Simulation summary

Calculations on an O atom (in CH2O; bonded to C, and to Si of the surface; accepting an H bond from O) of reacted HCHO (turned into C2H5O (with CH3 from the slab, on Si)) on α-cristobalite SiO2(101) with 2.4 OSiMe3 and 2.4 OH per nm² (coverage 0.61 per nm²) with HSE06 ΔSCF on r2SCAN+rVV10 geometries (remark: its lab check passed, but had no case like this; one of several forms of this termination; other products may be lower) yield a BE(O 1s) relative to E_vac of the surface prior to adsorption (single-line experimental calibration) of 537.14 eV and an O 1s binding energy shift relative to the substrate peak of -0.09 eV. With HSE06 ΔSCF on r2SCAN+rVV10 geometries, we obtain for an O atom (bonded to O, and to N of the surface) of intact adsorbed O2 on bare GaN (10-10) substrate (coverage 1.01 per nm²) (remark: its lab check passed, but had no case like this; less sure, as electrons probably drifted into a level that the hole pulls down) a BE(O 1s) relative to E_vac of the surface prior to adsorption (single-line experimental calibration) of 537.94 eV. Calculations on a surface O atom (bonded to Hf, and to C of the adsorbate; 0.9 Å above the adsorbate-free surface's top heavy atom) beside intact adsorbed CO2 on hydroxylated m-HfO2(001) at a bridging OH coverage of 7.6 nm⁻² (coverage 0.95 per nm²) with PBEsol ΔSCF on r2SCAN+rVV10 geometries (remark: its lab check passed, but had no case like this; a bond of the surface opens) yield a BE(O 1s) relative to E_vac of the surface prior to adsorption (single-line experimental calibration) of 536.61 eV and an O 1s binding energy shift relative to the substrate peak of 1.21 eV. With PBEsol ΔSCF on r2SCAN+rVV10 geometries, we obtain for a surface O atom (bonded to 2 Al, and to Sb of the adsorbate; accepting an H bond from O; 0.1 Å above the adsorbate-free surface's top heavy atom) beside the adsorbed product of the step O-H* + Sb(NMe2)3 → O-Sb(NMe2)2* + HNMe2 on hydroxylated α-Al2O3(0001), with 15.3 bridging OH per nm² (coverage 0.73 per nm²) (remark: its lab check passed, but had no case like this; the product may have lower forms; less sure, as electrons probably drifted into a level that the hole pulls down) a BE(O 1s) relative to E_vac of the surface prior to adsorption (single-line experimental calibration) of 534.55 eV and an O 1s binding energy shift relative to the substrate peak of 0.21 eV. With HSE06 ΔSCF on r2SCAN+rVV10 geometries, we obtain for a surface O atom (bonded to 2 Ti, and to Si of the adsorbate; 0.2 Å above the adsorbate-free surface's top heavy atom) beside reacted SiHCl3 (split into Cl2HSi (on O and Ti) and Cl (on Ti)) on bare anatase TiO2(101) (coverage 0.86 per nm²) (remark: its lab check passed, but had no case like this; other products may be lower) a BE(O 1s) relative to E_vac of the surface prior to adsorption (single-line experimental calibration) of 536.91 eV and an O 1s binding energy shift relative to the substrate peak of 1.27 eV. Calculations on a surface O atom (bonded to 2 Zr, and to Si of the adsorbate; 0.1 Å above the adsorbate-free surface's top heavy atom) beside intact adsorbed SiF4 on pristine monoclinic ZrO2(-111) (coverage 0.75 per nm²) with HSE06 ΔSCF on r2SCAN+rVV10 geometries (remark: its lab check passed, but had no case like this; at best metastable, as a reacted form is lower) yield a BE(O 1s) relative to E_vac of the surface prior to adsorption (single-line experimental calibration) of 536.05 eV and an O 1s binding energy shift relative to the substrate peak of 0.87 eV. With HSE06 ΔSCF on r2SCAN+rVV10 geometries, we obtain for a surface O atom (bonded to 3 Zn, and to In of the adsorbate; level with the adsorbate-free surface's top heavy atom) beside the adsorbed product of the step O-H* + InMe2(dmp) → O-InMe(dmp)* + CH4 (dmp = 3-dimethylaminopropyl) on ZnO(0001) (wurtzite, hydroxylated, 5.6 bridging OH/nm²) (coverage 0.92 per nm²) (remark: its lab check passed, but had no case like this; the slab has an unscreened polarization field; the slab's own field lowers the top's lines by roughly 0.2 eV against the substrate's; the product may have lower forms) a BE(O 1s) relative to E_vac of the surface prior to adsorption (single-line experimental calibration) of 532.27 eV and an O 1s binding energy shift relative to the substrate peak of -0.85 eV. With HSE06 ΔSCF on r2SCAN+rVV10 geometries, we obtain for an O atom (bonded to 2 H, and to Si of the surface) of intact adsorbed H2O on (100)-oriented Si0.5Ge0.5 with a bare surface (tilted dimers, p(2×2) superstructure) (coverage 0.82 per nm²) (remark: one random arrangement of the alloy) a BE(O 1s) relative to E_vac of the surface prior to adsorption (single-line experimental calibration) of 539.85 eV.